{"compound": "TaHf₂Se₆", "system": "V(Se)⁰ (next to 3 Hf) in a sheet, simulation box of 27 atoms", "method": "r2SCAN+SOC", "remark": "doubtful", "N(E) within ~0.4 eV of EF [states/eV per atom]": 0.367}